Simulation summary

Crystal	Symmetry	Theory	Result	lab value
hexagonal Nb2VN3 (niobium vanadium nitride)	P-6m2	r2SCAN	electronic density of states near the Fermi level (within about 0.4 eV) 0.171 states/eV per atom	-
MgSiO3	R32	MACE-MPA-0 (machine-learned potential)	formation energy per atom -2.7 eV atom⁻¹	MgSiO3 (enstatite (orthorhombic), Pbca): formation enthalpy = -1545.6 kJ/mol, or -3.2037 eV/atom (298.15 K)